Crystal & Space group & Case & Theory & Remark & Result & measured \\
\hline
h-BN-type magnesium monoxide & - & temperature: 300, grain: 20 & HSE06 & - & lattice thermal conductivity in its best direction at 300 K by the Boltzmann equation in HSE06 121.80 W/(m K); mean lattice thermal conductivity with one isotope of each element at 300 K by the Boltzmann equation in HSE06 83.99 W/(m K); share of the heat-carrying phonons' scattering that is by four-phonon collisions at 300 K by the Boltzmann equation in HSE06 5.0 %; free path beyond which half of the heat is carried at 300 K by the Boltzmann equation in HSE06 85.5 nm; lattice thermal conductivity along a at 300 K by the Boltzmann equation in HSE06 56.11 W/(m K); lattice thermal conductivity along b at 300 K by the Boltzmann equation in HSE06 56.11 W/(m K) & MgO (magnesia, Fm-3m): thermal conductivity 37 W/(m K) (298 K) \\
MgNiO2 & R-3m & temperature: 300, grain: 20 & Boltzmann equation in r2SCAN+U & without scattering by spins & mean lattice thermal conductivity at 300 K by the Boltzmann equation in r2SCAN+U 25.80 W/(m K); lattice thermal conductivity in its worst direction at 300 K by the Boltzmann equation in r2SCAN+U 22.67 W/(m K); ratio of the best direction's lattice thermal conductivity to the worst's at 300 K by the Boltzmann equation in r2SCAN+U 1.21; mean lattice thermal conductivity in r2SCAN+U at 300 K in grains of 20 nm 9.7 W/(m K) & - \\
trigonal intermetallic MgPt2Ga2 & P-3m1 & - & r2SCAN+rVV10 & - & magnetic moment 0.00 μB/atom & - \\
tetragonal intermetallic Co7Ni8Ga & P4/mmm & - & r2SCAN & - & bulk modulus 212 GPa & - \\
tetragonal germanium disulphide & P4_2/nmc & - & r2SCAN+rVV10 & without LO-TO splitting & highest zone-center phonon 463 cm-1 & - \\
hexagonal lithium beryllium silicide (LiBeSi) & P6_3/mmc & - & PBEsol & - & formation energy -0.03 eV/atom & - \\
monoclinic strontium lanthanum titanium nitride (Sr3LaTi4N8) & P2_1/m & (001) surface & r2SCAN & - & surface energy 0.81 J/m2 & - \\
monoclinic tungstic oxide (102) & P2_1/c & - & r2SCAN+U & - & surface energy 0.55 J/m2 & - \\
rhombohedral lithium silver scandium sulfide (LiAg3Sc4S8) & R-3m & - & HSE06 & - & computed band gap 2.16 eV & - \\
ZnAl2Te4 & P-42c & (100) surface & r2SCAN & - & surface energy 0.42 J/m2 & - \\
rhombohedral Ba6LaY(BO3)6 & R-3 & temperature: 300 & Boltzmann equation in r2SCAN & - & mean lattice thermal conductivity in r2SCAN at 300 K 1.32 W/(m K); lattice thermal conductivity in its worst direction at 300 K by the Boltzmann equation in r2SCAN 1.27 W/(m K); ratio of the best direction's lattice thermal conductivity to the worst's at 300 K by the Boltzmann equation in r2SCAN 1.13; mean width of the phonons, as a share of their frequency, at 300 K by the Boltzmann equation in r2SCAN 3.84 %; share of the lattice thermal conductivity that is tunnelling between modes at 300 K by the Boltzmann equation in r2SCAN 25.55 % & - \\
cubic RhPS (100) & P2_13 & - & r2SCAN+rVV10 & - & ionization potential 5.29 eV & - \\
tetragonal sodium palladium hydride (Na2PdH2) & I4/mmm & spin-orbit: if heavy & phonons alone in r2SCAN, at 300 K & - & phonon-limited resistivity at 300 K in r2SCAN, with any correction for spin-orbit coupling 39.69 μΩ cm; mean free path of electrons at 300 K in r2SCAN, with any correction for spin-orbit coupling 22.9 nm & - \\
cubic intermetallic Ni4Be3Ga & Im-3m & - & PBEsol & - & volume 9.6 Å³/atom & - \\
Sc2Ti4O11 & C2/c & - & r2SCAN & - & magnetic moment 0.00 μB/atom & - \\
NaSb & Pnma & - & r2SCAN & - & shear modulus 9 GPa; Young's modulus 22 GPa & - \\